According to DFT-r2SCAN, Sc3RhZn2 in Cmmm has a calculated density of 5.73 g/cc, a ΔE vs. competing phases of 11 meV per atom, a cohesive energy (E_coh) of 4.03 eV/atom and a D(E_F) of 0.58 per eV per atom.

According to r2SCAN+rVV10, YSi2 in P6/mmm has a calculated density of 4.24 g/cc, a ΔE vs. competing phases of 94 meV per atom, a cohesive energy (E_coh) of 5.24 eV/atom and a D(E_F) of 0.61 per eV per atom. Experimentally, it has a density of 4.265 g/cm³ (hexagonal, X-ray).

At the DFT-r2SCAN level, orthorhombic Li2PtO2 in Immm, orthorhombic shows a calculated density of 7.66 g/cc and a cohesive energy (E_coh) of 4.37 eV/atom.

According to DFT-r2SCAN, monoclinic Na4Ca2MgSi2N6 in C2/m, monoclinic has a calculated density of 2.94 g/cc, a ΔE vs. competing phases of 68 meV per atom and a cohesive energy (E_coh) of 4.06 eV/atom.

At the DFT-r2SCAN level, rhombohedral Y3InSe6 in R3, rhombohedral shows a calculated density of 5.05 g/cc, a ΔE vs. competing phases of 61 meV per atom and a cohesive energy (E_coh) of 4.75 eV/atom.

At the r2SCAN+rVV10 level, tetragonal Mo3Al2GeSi3 in I4mm, tetragonal shows a calculated density of 6.50 g/cc, a ΔE vs. competing phases of 74 meV per atom, a cohesive energy (E_coh) of 5.22 eV/atom and a D(E_F) of 0.47 per eV per atom.

At the DFT-r2SCAN level, Gd3AlO6 in P-1 shows a calculated density of 7.36 g/cc, a ΔE vs. competing phases of 170 meV per atom and a cohesive energy (E_coh) of 6.75 eV/atom.

According to DFT-r2SCAN, tetragonal Sr2OTe in P4/nmm, tetragonal has a calculated density of 4.86 g/cc, a ΔE vs. competing phases of 1 meV per atom and a cohesive energy (E_coh) of 4.68 eV/atom.

At the r2SCAN+U level, trigonal SrCo2(AsO4)2 in P-3, trigonal shows a calculated density of 3.94 g/cc and a ΔE vs. competing phases of 33 meV per atom.

At the DFT-r2SCAN level, orthorhombic TlMoO2(PO4) in Fddd, orthorhombic shows a calculated density of 5.25 g/cc, a ΔE vs. competing phases of -15 meV per atom and a cohesive energy (E_coh) of 5.20 eV/atom.

According to r2SCAN+U, zircon-type YVO4 has a calculated density of 4.24 g/cc and a ΔE vs. competing phases of -194 meV per atom. Measurements on it find a density of 4.22 g/cm³ (298 K).

According to DFT-r2SCAN, monoclinic Ni3RuSi4 in Pm, monoclinic has a calculated density of 6.56 g/cc, a ΔE vs. competing phases of 7 meV per atom, a cohesive energy (E_coh) of 5.39 eV/atom and a D(E_F) of 0.20 per eV per atom.

According to DFT-r2SCAN, cubic Pd7Sb in Fm-3m, cubic has a calculated density of 11.59 g/cc, a ΔE vs. competing phases of 11 meV per atom, a cohesive energy (E_coh) of 4.14 eV/atom and a D(E_F) of 1.22 per eV per atom.

According to DFT-r2SCAN, orthorhombic CaRhIn4 in Pmma, orthorhombic has a calculated density of 7.24 g/cc, a ΔE vs. competing phases of -6 meV per atom, a cohesive energy (E_coh) of 3.38 eV/atom and a D(E_F) of 0.21 per eV per atom.

At the DFT-r2SCAN level, orthorhombic ZrMnSi2 in Immm, orthorhombic shows a calculated density of 5.67 g/cc, a ΔE vs. competing phases of 8 meV per atom, a cohesive energy (E_coh) of 5.21 eV/atom and a D(E_F) of 0.36 per eV per atom.

At the DFT-r2SCAN level, rhombohedral Y2GeS in R-3m, rhombohedral shows a calculated density of 4.97 g/cc, a ΔE vs. competing phases of 36 meV per atom, a cohesive energy (E_coh) of 5.46 eV/atom and a D(E_F) of 0.17 per eV per atom.

According to vdW-DF3-opt2, 1T-ZrSe2 in P-3m1, trigonal has a calculated density of 5.54 g/cc and a ΔE vs. competing phases of -85 meV per atom. In the lab, it shows a density of 5.48 g/cm³ (hexagonal).

According to DFT-r2SCAN, iseite (Mn2Mo3O8) has a calculated density of 5.90 g/cc, a ΔE vs. competing phases of -54 meV per atom and a cohesive energy (E_coh) of 5.65 eV/atom. Experiment gives it a density of 5.75 g/cm³ (pycnometry).

According to r2SCAN+U, β-NiC2O4 has a calculated density of 3.54 g/cc and a ΔE vs. competing phases of 88 meV per atom.

According to DFT-r2SCAN, tetragonal NaMg4Sn2 in P42/mnm, tetragonal has a calculated density of 3.28 g/cc, a cohesive energy (E_coh) of 2.25 eV/atom and a D(E_F) of 0.236 per eV per atom.

According to DFT-r2SCAN, tetragonal DyAuIn2 in I4/mmm, tetragonal has a calculated density of 10.73 g/cc, a ΔE vs. competing phases of 28 meV per atom and a D(E_F) of 0.33 per eV per atom.

At the DFT-r2SCAN level, Th2Tl3 in P4/m shows a calculated density of 12.35 g/cc, a ΔE vs. competing phases of 33 meV per atom, a cohesive energy (E_coh) of 3.85 eV/atom and a D(E_F) of 0.66 per eV per atom.

According to DFT-r2SCAN, Nb8Fe in Fmmm has a calculated density of 8.62 g/cc, a ΔE vs. competing phases of 74 meV per atom, a cohesive energy (E_coh) of 6.14 eV/atom and a D(E_F) of 1.00 per eV per atom.

At the DFT-r2SCAN level, trigonal Ti4Al2ON in P-3m1, trigonal shows a calculated density of 4.41 g/cc, a ΔE vs. competing phases of 38 meV per atom, a cohesive energy (E_coh) of 5.63 eV/atom and a D(E_F) of 0.61 per eV per atom.

According to DFT-r2SCAN, Ti3Cu2O in P4132 has a calculated density of 6.32 g/cc, a ΔE vs. competing phases of 38 meV per atom, a cohesive energy (E_coh) of 5.14 eV/atom and a D(E_F) of 0.67 per eV per atom.

At the rev-vdW-DF2 level, monoclinic ZrTe3 in P21/m, monoclinic shows a calculated density of 6.77 g/cc, a ΔE vs. competing phases of -29 meV per atom and a D(E_F) of 0.32 per eV per atom. Experimentally, it has a density of 6970 kg/m³.

According to r2SCAN+rVV10, monoclinic C6O3N6 in P21, monoclinic has a calculated density of 1.81 g/cc, a ΔE vs. competing phases of 736 meV per atom and a cohesive energy (E_coh) of 5.27 eV/atom.

According to DFT-r2SCAN, trigonal Li2ThN2 in P-3m1, trigonal has a calculated density of 7.00 g/cc, a ΔE vs. competing phases of -114 meV per atom and a cohesive energy (E_coh) of 4.95 eV/atom. In the lab, Li2ThN2 (P-3) shows a density of 6.95 g/cm³ (X-ray density).

According to r2SCAN+rVV10, orthorhombic PrRhIn4 in Pmma, orthorhombic has a calculated density of 8.53 g/cc, a ΔE vs. competing phases of 38 meV per atom and a D(E_F) of 0.30 per eV per atom.

According to DFT-r2SCAN, Sc2SiSe in Cmcm has a calculated density of 4.26 g/cc, a ΔE vs. competing phases of 4 meV per atom, a cohesive energy (E_coh) of 5.18 eV/atom and a D(E_F) of 0.45 per eV per atom.

According to DFT-r2SCAN, NiAs-type BaO has a calculated density of 6.20 g/cc, a ΔE vs. competing phases of 15 meV per atom and a cohesive energy (E_coh) of 5.18 eV/atom. As measured, BaO (rock salt, Fm-3m) has a density of 5.992 g/cm³ (298 K, X-ray density) and a cohesive energy of 235 kcal/mol.

At the DFT-r2SCAN level, tetragonal Sr2MgWO6 shows a calculated density of 6.44 g/cc, a ΔE vs. competing phases of -48 meV per atom and a cohesive energy (E_coh) of 6.05 eV/atom.